low quartz (silica), O vacancy complexed with Al at the Si position, charge 0, spin 1/2, about C1 symmetry, nucleus: O with 1 Si at 1.60 Å and 1 Al at 1.68 Å, 3.35 Å from the atom with the most spin | HSE06 (remark: this charge is never the stable one) | ¹⁷O isotropic hyperfine coupling constant -22.7 MHz | axial component of the ¹⁷O hyperfine tensor, (A∥ − A_iso)/2 -4.94 MHz | CQ(¹⁷O) -3.74 MHz | EFG asymmetry parameter η 0.06 | spin-up minus spin-down electron count in the atom's Voronoi cell 0.033 electrons | s contribution to the site's PAW-sphere spin magnetisation 0.003 electrons
anatase titanium dioxide (space group I4_1/amd), Fe at the Ti position, charge +1, spin 3/2, about D2d symmetry, nucleus: O with 1 Fe at 1.85 Å and 2 Ti at 1.98 Å, 1.85 Å from the atom with the most spin, mean of 2 alike | HSE06 (remark: a lower, rearranged state exists) | ¹⁷O isotropic hyperfine coupling constant -4.10 MHz | axial component of the ¹⁷O hyperfine tensor, (A∥ − A_iso)/2 -6.64 MHz | CQ(¹⁷O) -5.07 MHz | EFG asymmetry parameter η 0.49 | spin-up minus spin-down electron count in the atom's Voronoi cell 0.011 electrons | s contribution to the site's PAW-sphere spin magnetisation 0.001 electrons
monoclinic HfO2 (space group P21/c), Mg on Hf's site next to a vacancy of O, charge +1, spin 1/2, on the O site with 3 Hf at a mean 2.08 Å, about C1 symmetry, nucleus: O with 2 Hf at 2.00 to 2.10 Å and 1 Mg at 2.11 Å, 2.57 Å from the atom with the most spin | HSE06 (remark: this charge is never the stable one) | ¹⁷O isotropic hyperfine coupling constant -18.0 MHz | axial component of the ¹⁷O hyperfine tensor, (A∥ − A_iso)/2 -13.2 MHz | CQ(¹⁷O) 1.79 MHz | EFG asymmetry parameter η 0.41 | spin-up minus spin-down electron count in the atom's Voronoi cell 0.076 electrons | s contribution to the site's PAW-sphere spin magnetisation 0.003 electrons
HfZrO4 (space group Pc), interstitial N, polar orthorhombic phase, Hf and Zr in alternate (001) planes, charge -2, spin 1/2, about C1 symmetry, nucleus: O with 1 Zr at 2.05 Å and 2 Hf at 2.06 to 2.19 Å, 2.44 Å from the atom with the most spin | r2SCAN on HSE06 geometries (remark: this charge is never the stable one; in a test radical the isotropic part was over 25% off the all-electron value) | ¹⁷O isotropic hyperfine coupling constant -21.1 MHz | axial component of the ¹⁷O hyperfine tensor, (A∥ − A_iso)/2 -7.54 MHz
wurtzite ZnO (space group P63mc), vacancy of O next to a vacancy of Zn, charge +1, spin 1/2, about C1 symmetry, nucleus: O with 3 Zn at 1.88 to 1.90 Å, 3.48 Å from the atom with the most spin | DD-PBE0 on HSE06 geometries | ¹⁷O isotropic hyperfine coupling constant -3.18 MHz | axial component of the ¹⁷O hyperfine tensor, (A∥ − A_iso)/2 -3.62 MHz | CQ(¹⁷O) 3.47 MHz | spin-up minus spin-down electron count in the atom's Voronoi cell 0.020 electrons
α-aluminum oxide (space group R-3c), Al vacancy complexed with Mg at the Al position, charge -1, spin 1/2, about C1 symmetry, nucleus: O with 4 Al at 1.85 to 2.08 Å, 2.28 Å from the atom with the most spin | PBEsol on HSE06 geometries (remark: the ground state is unsure) | ¹⁷O isotropic hyperfine coupling constant -24.7 MHz | axial component of the ¹⁷O hyperfine tensor, (A∥ − A_iso)/2 -24.3 MHz | CQ(¹⁷O) 3.26 MHz | spin-up minus spin-down electron count in the atom's Voronoi cell 0.149 electrons
hexagonal lanthana, oxygen divacancy, charge +1, spin 1/2, on the O site with 6 La at a mean 2.73 Å and the O site with 4 La at a mean 2.39 Å, about Cs symmetry, nucleus: O with 6 La at 2.59 to 2.82 Å, 2.59 Å from the atom with the most spin | PBEsol on HSE06 geometries | ¹⁷O isotropic hyperfine coupling constant -4.94 MHz | axial component of the ¹⁷O hyperfine tensor, (A∥ − A_iso)/2 -0.88 MHz | CQ(¹⁷O) 0.48 MHz | spin-up minus spin-down electron count in the atom's Voronoi cell 0.007 electrons
IGZO (space group P2/m), Pt at the Ga position, Ga and Zn ordered in rows, charge 0, spin 1/2, about Cs symmetry, nucleus: O with 1 Ga at 1.83 Å, 1 Zn at 2.01 Å and 1 Pt at 2.02 Å, 2.02 Å from the atom with the most spin, mean of 2 alike | PBEsol on HSE06 geometries | ¹⁷O isotropic hyperfine coupling constant -3.72 MHz | axial component of the ¹⁷O hyperfine tensor, (A∥ − A_iso)/2 -7.93 MHz | CQ(¹⁷O) 5.82 MHz | spin-up minus spin-down electron count in the atom's Voronoi cell 0.050 electrons
hafnium silicate (space group I4_1/amd), oxygen–hafnium divacancy, charge -3, spin 1/2, about Cs symmetry, nucleus: O with 1 Si at 1.63 Å and 2 Hf at 2.19 to 2.28 Å, 1.63 Å from the atom with the most spin | PBEsol on HSE06 geometries | ¹⁷O isotropic hyperfine coupling constant -74.7 MHz | axial component of the ¹⁷O hyperfine tensor, (A∥ − A_iso)/2 -14.4 MHz | spin-up minus spin-down electron count in the atom's Voronoi cell 0.095 electrons
β-Ga2O3 (space group C2/m), F on O's site next to a vacancy of Ga, charge 0, spin 1, on the Ga site with 4 O at a mean 1.84 Å and the O site with 3 Ga at a mean 1.91 Å, about C1 symmetry, nucleus: O with 3 Ga at 1.86 to 2.01 Å, 4.91 Å from the atom with the most spin | HSE06 | ¹⁷O isotropic hyperfine coupling constant -27.9 MHz | axial component of the ¹⁷O hyperfine tensor, (A∥ − A_iso)/2 -40.3 MHz | spin-up minus spin-down electron count in the atom's Voronoi cell 0.496 electrons | s contribution to the site's PAW-sphere spin magnetisation 0.010 electrons | p-projected spin magnetization within the atom's PAW sphere 0.423 electrons
magnesium oxide (space group Fm-3m), H interstitial defect complexed with a Mg vacancy, charge +1, spin 1, about Cs symmetry, nucleus: O with 5 Mg at 2.12 to 2.23 Å, 2.96 Å from the atom with the most spin | r2SCAN on HSE06 geometries (remark: HSE06, which gave the structure, may spread the hole too far; in a test radical the isotropic part was over 25% off the all-electron value) | ¹⁷O isotropic hyperfine coupling constant -33.1 MHz | axial component of the ¹⁷O hyperfine tensor, (A∥ − A_iso)/2 -39.3 MHz
cubic yttria, O vacancy, charge +1, spin 1/2, about C1 symmetry, nucleus: O with 4 Y at 2.21 to 2.37 Å, 2.21 Å from the atom with the most spin | r2SCAN on HSE06 geometries (remark: in a test radical the isotropic part was over 25% off the all-electron value) | ¹⁷O isotropic hyperfine coupling constant -13.3 MHz | axial component of the ¹⁷O hyperfine tensor, (A∥ − A_iso)/2 -3.52 MHz